Calculated properties

Within rVV10, α-O (space group C2/m) (at 3 GPa) is found to have a minimum optical phonon frequency ω_min at the Γ point (imaginary modes negative) of 46.76 cm-1.
Within PBE0-1/3+SOC, Cu₂GeS₂Te (space group Cm) is found to have an atomic volume of 21.2 Å^3/atom.
Within HSE06, Rb₂Zn₂OSe₂ (space group C2/m) is found to have a calculated lowest direct band-gap energy E_dir of 3.033 eV.
Within r2SCAN, TaBiO₅ (space group C2/c) (remark: without LO-TO splitting) is found to have a top zone-centre optical mode of 912 cm-1.
Within r2SCAN+rVV10, RbNaZn2P2 (space group P-3m1) is found to have an atomic volume of 22.5 Å^3/atom.
Within MACE-MPA-0+D3(BJ) (machine-learned potential), BaSrSe₂O₆ (space group R-3) is found to have an atomic volume of 18.2 Å^3/atom.
Within PBEsol, Ca₃Mg₂Cu₂P₄ (space group P-3m1) is found to have a mass density of 3.304 g cm⁻³, a mean nearest-neighbour distance of 2.572 Å, a unit-cell parameter a of 4.077 Å, a lattice parameter c of 14.65 Å and a mean distance between the Ca site and its first-shell neighbors of 3.012 Å.
Within r2SCAN, CaTiSnO₅ (space group C2/c) is found to have a ΔEf of -2.68 eV atom⁻¹.
Zn₄Si₃GeN₈ (space group P1) (under 3 GPa pressure) was studied in EV93, where its calculated bandgap equals 3.48 eV.
Within PBEsol, B₂AsSb (space group R3m) (+1.6% isotropic strain within the (0001) plane) is found to have a total energy per atom referenced to zero strain of 7.225 meV per atom and an average in-plane stress (σxx + σyy)/2 (tensile > 0) of 4.493 GPa.
MgZn₃Zr₄Rh₄ (space group I4mm) (uniaxial [001] strain of -0.8%) was studied in r2SCAN, where its unit-cell parameter a equals 4.628 Å, its lattice parameter c equals 18.64 Å, its mass density equals 8.296 g cm⁻³, its mean nearest-neighbour distance equals 2.717 Å, its shortest Zr–neighbor distance in the first coordination shell equals 2.741 Å and its longest Zr–neighbour distance in the first coordination sphere equals 3.582 Å.
Within WC, V2MoRu (space group P4/mmm) is found to have a DOS within ~0.2 eV of EF of 0.536 states/eV per atom and a Fermi velocity averaged over the Fermi surface of 4.308 10⁵ m/s.
Ca₆SnO₈ (space group Fm-3m) (under 3 GPa pressure) was studied in r2SCAN, where its minimum optical phonon frequency ω_min at the Γ point (imaginary modes negative) equals 135.1 cm-1, its average lattice thermal conductivity at 300 K equals 11.51 W m-1 K-1 and its orientation-averaged phonon thermal conductivity at 300 K for isotopically pure material equals 11.71 W m-1 K-1.
Sc2SiGeSe6 (space group R3) was studied in HSE06+D3(BJ), where its atomic volume equals 23.2 Å^3/atom.
Within optB88-vdW, Zr3S4Te2 (space group P3m1) (-2% biaxial strain in the (0001) plane) is found to have a calculated bandgap of 0.00 eV.
Cd₂Zn₄SOTe₄ (space group C2) was studied in M05-2X, where its calculated bandgap equals 3.31 eV.
Within r2SCAN, Sr₂MnZnO₂Se₂ (space group Cm) is found to have a highest Gamma-point phonon wavenumber of the calculated cell of 613.2 cm-1 and a largest single-site spin moment (m_max) of 3.903 Bohr magnetons.
Within revPBE0, Li₃RhO₄ (space group Cmmm) (+1% isotropic strain within the (010) plane) is found to have a calculated bandgap of 3.00 eV.
Sn₃Ge₄ (space group R-3m) was studied in PBEsol (remark: without LO-TO splitting), where its top zone-centre optical mode equals 256 cm-1.
Hg₃ZnSe₃Te (space group R3m) was studied in optPBE-vdW, where its second-order elastic constant C44 equals 11.52 GPa, its highest Gamma-point phonon wavenumber of the calculated cell equals 181.2 cm-1, its Poisson's ratio (Voigt–Reuss–Hill average) equals 0.357, its longitudinal sound velocity vl (polycrystalline) equals 2.866 km s⁻¹, its aggregate shear-wave velocity VS equals 1.352 km s⁻¹ and its ΘD (elastic) equals 144.5 K.
Within LDA, YScO4 (space group Cm) (at 9 GPa) is found to have a calculated bandgap of 3.59 eV.
Rb₂LiAgThO₄ (space group Cm) was studied in r2SCAN+D3(BJ), where its electron effective mass equals 0.73 mₑ.
AlB₃P₂As₂ (space group P3m1) (+1% isotropic strain within the (0001) plane) was studied in revTPSS, where its DOS within ~0.2 eV of EF equals 0.117 states/eV per atom.
Within r2SCAN+D3(BJ), LiVF6 (space group C2/m) is found to have a static dielectric constant of 7.2.
AgGaSSe (space group I2₁2₁2₁) was studied in SevenNet-0 (machine-learned potential), where its minimum optical phonon frequency ω_min at the Γ point (imaginary modes negative) equals 32.81 cm-1.
Zn₂GaNO₂ (space group Cmc2₁) was studied in r2SCAN-L, where its atomic volume equals 11.9 Å^3/atom.
Within PET-MAD-S 1.6 (machine-learned potential), FrK2F3 (space group P-3m1) is found to have a bulk modulus of 30 GPa.
LuInTa2O8 (space group Cm) was studied in PBEsol, where its minimum optical phonon frequency ω_min at the Γ point (imaginary modes negative) equals 58.90 cm-1, its direction-averaged optical dielectric constant equals 4.223 and its directionally averaged long-wavelength refractive index equals 2.055.
RbCdIrIBr₃Cl₂ (space group P1) was studied in PBEsol, where its bulk modulus equals 15 GPa.
Within r2SCAN+SOC, W₂Ta₃ (space group C2/m) is found to have a DOS within ~0.2 eV of EF of 0.841 states/eV per atom.
LiCuGa₂S₄ (space group I-42m) was studied in r2SCAN, where its atomic volume equals 19.0 Å^3/atom.
Within PET-OMAD-S (machine-learned potential), HfZr2TiO8 (space group Cmm2) is found to have a bulk modulus of 209 GPa.